First-principles data

reaction MoOCl4(g) + 2 CH3CH2OH(g) → Mo(s) + 2 CH3CHO(g) + 1/2 O2(g) + 4 HCl(g); ωB97M(2) with measured sublimation enthalpies (remark: the same calculation in ωB97M-V missed its lab check); change in enthalpy on reaction, ΔH, at 298 K: 3.54 eV
sinoite (disilicon dinitride oxide), H_{O}; DD-RSH-CAM (remark: the carriers may be the host's own; a further charge may be stable; this method missed its lab check); highest stable defect charge state: 1 e; lowest stable charge state: -1 e
diamond cubic elemental silicon, Ga_{Si}-B_{Si} complex, charge -1, spin 1/2, about C3v symmetry, nucleus: Si with 3 Si at 2.34 to 2.37 Å and 1 Ga at 2.43 Å, 3.96 Å from the atom with the most spin, mean of 3 alike; PBEsol on HSE06 geometries (remark: probably depends on the cell's size); spin-up minus spin-down electron count in the atom's Voronoi cell: 0.015 electrons
beta-trisilicon tetranitride, P_{N}, charge -1, spin 1/2, on the N site with 3 Si at a mean 1.74 Å, about C1 symmetry, nucleus: Si with 4 N at 1.70 to 1.74 Å, 3.19 Å from the atom with the most spin; PBEsol on HSE06 geometries (remark: this charge is never the stable one); spin-up minus spin-down electron count in the atom's Voronoi cell: 0.034 electrons
bare W(110) surface, ordered monolayer of the alkyne C6H10 (R-C≡CH → RCC* + ½ H2, R = butyl), 4.04 molecules/nm², 2 per cell; BEEF-vdW on rev-vdW-DF2 geometries (remark: this kind of calculation missed its lab check; such changes were mostly too negative); overlayer-induced change in work function ΔW: -0.96 eV
gaseous TaMe2⁻, triplet, anion of: dimethyltantalum; r2SCAN-D4//ωB97X-D3(BJ) (remark: a ground state's spin is unsure); relative electronic energy of the quintet state (triplet = 0): 0.11 eV
isolated slab with 5 metal-atom layers built from bulk ferroelectric Pca21 Hf₀.₅Zr₀.₅O₂ in the (111) orientation, polar axis c, Hf and Zr in alternate planes, with 1 × (O²⁻ added on the positive face and O²⁻ taken off on the negative face) per 45 Å² cell; r2SCAN+rVV10 (remark: not checked against measurements; it may have no barrier to the lower form; only metastable; the k-mesh can miss a band edge); electron affinity of the P+ face measured from the bulk E_C: 4.04 eV; electron affinity (EA) based on the bulk conduction band edge, on the face with negative polarisation charge: 1.09 eV
adlayer of dmap on Cu(111), 0.9 nm² cell, dmap: 1-dimethylamino-2-propoxide; optB88-vdW//rev-vdW-DF2 (remark: not checked against measurements; the surface itself rearranges; at best metastable in rev-vdW-DF2; a forced packing, past saturation); adlayer formation energy per adsorbate at 5.5 nm⁻², from CH₄(g), H₂O(g), NH₃(g) and H₂(g): 5.07 eV